Crystal & Symmetry & System & Theory & Remark & Result \\
\hline
a-In–Ga–Zn–O with cation ratio In:Ga:Zn = 1:3:2 & - & O atom (of a hydroxyl; neighbours Zn at 2.03 Å (which has 5 O), In at 2.11 Å (6 O), Zn at 2.23 Å (6 O); H at 0.967 Å; 0.97 Å from the defect) at interstitial H (charge +1; as a hydroxyl; nearest metals Zn at 2.4 Å, In at 2.4 Å, Zn at 2.5 Å, Zn at 2.7 Å and Zn at 2.7 Å) & r2SCAN with half a core hole & such values missed their lab check; a learned potential made the glass & shift in the O K-edge absorption threshold with respect to the same atom without the defect 2.03 eV; shift of the intensity-weighted mean energy of the O K-edge absorption vs. the same atom with the defect absent 1.34 eV \\
silyl-transfer reaction HfF$_4$ + SiH$_2$Cl$_2$ → Hf(SiHCl$_2$)F$_3$ + HF in the gas phase & - & - & r2SCAN-D4//ωB97X-D3(BJ) & not checked against measurements; the saddle lies below the separated products & enthalpy barrier at 298 K with respect to the free reactants on the singlet potential energy surface 186.2 kJ/mol \\
adatom-reconstructed clean Ge(111)-2×2 & - & reaction SiH3CH3(g) → SiH2CH3* + H* (dissociative adsorption; SiH2CH3 goes to the Ge rest atom and H to the Ge adatom) at an adatom and the nearest rest atom (bare Ge and bare Ge), A = 1.66 nm² per surface cell & transition-state theory on rev-vdW-DF2//r2SCAN+rVV10 & r2SCAN+rVV10 missed its lab check on barriers; a lower path may exist & log10(rate/s⁻¹) per free site from the gas at 1 Torr, 300 °C -4.1; log10(rate/s⁻¹) per free site from the gas at 1 Torr, 400 °C -3.3; log10(rate/s⁻¹) per free site from the gas at 1 Torr, 500 °C -2.6; log10 of the rate coefficient in s⁻¹ for crossing the barrier out of the adsorbed state at 300 °C 3.7; log10 of the rate coefficient in s⁻¹ for crossing the barrier out of the adsorbed state at 400 °C 4.8; log10 of the rate coefficient in s⁻¹ for crossing the barrier out of the adsorbed state at 500 °C 5.6 \\
the gas-phase protolysis Rh(cod)Cp + CH3OH → Rh(CH3O)(cod) + CpH & - & cod: 1,5-cyclooctadiene & transition-state theory with Eckart tunneling on ωB97M-V//ωB97X-D3(BJ) & this method missed its lab check on rates & log10 of the high-pressure-limit rate constant (cm³ molecule⁻¹ s⁻¹) at 100 °C -31.9; log10 of the high-pressure-limit rate constant (cm³ molecule⁻¹ s⁻¹) at 200 °C -28.0; log10 of the high-pressure-limit rate constant (cm³ molecule⁻¹ s⁻¹) at 300 °C -25.7; log10 of the high-pressure-limit rate constant (cm³ molecule⁻¹ s⁻¹) at 400 °C -24.0 \\
Ru(0001), with a quarter layer of O in hcp hollows (2×2) & - & surface Ru atom (bonded to 9 Ru, and to O of the adsorbate; 1.1 Å below the adsorbate-free surface's top heavy atom) beside intact adsorbed AlMe2(OiPr), coverage 0.99 per nm² & r2SCAN ΔSCF on r2SCAN+rVV10 geometries & its lab check passed, but had no case like this & Ru 3d5/2 XPS peak position on a Fermi-referenced binding-energy scale calibrated with one measured line 279.75 eV; ruthenium 3d5/2 core-electron binding energy shift (ΔCEBE) from the same level in the substrate -0.24 eV; ΔBE_initial(Ru 3d5/2) vs. substrate peak -0.18 eV; core-hole screening contribution to the Ru 3d5/2 BE shift relative to the substrate signal -0.06 eV \\
an adatom of Ti on free-standing monolayer 2H-WS2 & - & - & hybrid DFT (HSE06) & the same atoms are lower as another defect; such sites, shapes and spins missed their lab check & total spin magnetisation (q = +2) 2 μ_B; d(Ti–S) to the nearest neighbour at q = +2 2.43 angstrom; Ti atom height h relative to the outer atomic plane of the sheet at charge +2 1.55 angstrom; Bader charge of the Ti atom in charge state +2 1.43 e; total spin magnetisation (q = +1) 3 μ_B; d(Ti–S) to the nearest neighbour at q = +1 2.49 angstrom \\
w-AlN & - & magnesium incorporated on the aluminum sublattice, lowest-energy configuration for each charge state & hybrid DFT (HSE06) & not checked against measurements & relaxation volume in charge state -1 with the Fermi level at the valence band maximum 5.0 Å³; ΔV$_{rel}$ (q = -1, E$_F$ = E$_C$) -2.0 Å³; ∂E^f/∂ε$_{biax}$, (001) plane, tensile ε > 0, q = -1, E$_F$ = VBM -219 meV/%; strain sensitivity of the charged-state formation energy at the VBM, q = -1, uniaxial tensile stress along [100], signed per unit tensile strain -78 meV/% \\
gas-phase reaction AlH2(iBu) → AlH + isobutane & - & - & PBE0-D3(BJ) & not checked against measurements & one-step activation enthalpy at 298 K 284.6 kJ/mol; single-step entropy of the transition state relative to the reactants at 298 K and 1 bar 10 J/(mol K) \\
single Ru adatom on the Mo(211) surface & - & - & transition-state theory on PBEsol with r2SCAN+rVV10's prefactor & the same calculation in r2SCAN+rVV10 missed its lab check on barriers; the prefactor is assumed, and may be tenfold off & k$_{ex}$ per path, adatom ↔ surface atom (T = 25 °C) 5e-11 s⁻¹; k$_{ex}$ per path, adatom ↔ surface atom (T = 100 °C) 1.8e-06 s⁻¹; k$_{ex}$ per path, adatom ↔ surface atom (T = 250 °C) 0.29 s⁻¹; k$_{ex}$ per path, adatom ↔ surface atom (T = 400 °C) 230 s⁻¹ \\
one Ir adatom on a bare (001)-oriented surface of the tetragonal W$_2$N polymorph with the β-Mo$_2$N crystal structure & - & - & transition-state theory on RPBE with rev-vdW-DF2's prefactor & the same calculation in r2SCAN+rVV10 missed its lab check on barriers; the adatom is metastable, as it's lower once it enters or rearranges the surface; the surface is metastable, as it has a lower form & surface-diffusion hop rate per path, lowest-barrier direction, 25 °C 4.9e-14 s⁻¹; surface-diffusion hop rate per path, lowest-barrier direction, 100 °C 6.3e-09 s⁻¹; surface-diffusion hop rate per path, lowest-barrier direction, 250 °C 0.0042 s⁻¹; surface-diffusion hop rate per path, lowest-barrier direction, 400 °C 7.1 s⁻¹ \\
Co single atom + 2 V_Se (adjacent, both top layer) in free-standing 1H-WSe$_2$ monolayer & - & as adsorbed, bottom-side approach & r2SCAN+rVV10 & this method missed its lab check & height relative to the layer mid-plane (negative below) -2.68 angstrom \\
4H-SiC & - & boron incorporated on the carbon sublattice next to an oxygen interstitial defect, 4H polytype, charge 0, spin 1/2, on the hexagonal site of C, about Cs symmetry, nucleus: Si with 1 O at 1.63 Å and 3 C at 1.85 Å, 2.68 Å from the atom with the most spin & PBEsol on HSE06 geometries & this charge is never the stable one; the isotropic part lacks core polarization & ²⁹Si isotropic hyperfine coupling constant -59.2 MHz; ²⁹Si anisotropic HFCC A$_{aniso}$ (A∥ = A$_{iso}$ + 2A_aniso) -4.69 MHz \\
nitrogen incorporated in place of oxygen in an amorphous oxide of In, Ga and Zn in the atomic ratio 1:1:4 & - & site: O, original coordination: 2 Ga (1.85, 1.85 Å) + 1 Zn (1.92 Å), Fermi level: CBM, reference states: ½N$_2$ and ½O$_2$ & HISS & a learned potential made the glass; not checked against measurements, and a related check on crystals missed; one site in one model & energy required to form the defect in charge state +1 6.07 eV; energy required to form the defect in charge state -1 3.57 eV \\
Si(100)-2×1:H, with a single H on every dimer atom & - & reaction Ru(C6H6)(chd) → Ru(C6H6)* + chd (Ru(C6H6)(chd) = (benzene)(1,3-cyclohexadiene)ruthenium), A = 1.18 nm² per cell & r2SCAN+rVV10 & not checked against measurements & E(separated products) − E(separated reactants) 0.23 eV \\
HF/hydroxylated m-HfO$_2$(001), θ(HF) = 1.9 nm⁻², bridging OH before adsorption 7.6 nm⁻² & - & surface area of 1.05 nm² per cell & r2SCAN+rVV10 & - & E$_v$ of the slab relative to E$_{vac}$ -6.90 eV; LUMO level of the slab relative to vacuum -2.13 eV \\
InAl$_7$N$_8$ & Cm & yttrium incorporated on the aluminum sublattice, chemically ordered alloy, 2a site, 4 N neighbors, mean bond length 1.91 Å & DFT (r2SCAN) & - & number of unpaired electrons in the +1 charge state 1; number of unpaired electrons in the 0 charge state 0.0 \\